Q: What does r2SCAN give for the (10-11) surface of Ir2Ni3 (R-3m) (9.1 Å film)?
A: The surface energy is 2.61 J/m2.

Q: What does PET-OMAD-S (machine-learned potential) give for LaSc3Lu4S12 (Pm, #6)?
A: The volume is 21.3 Å³/atom.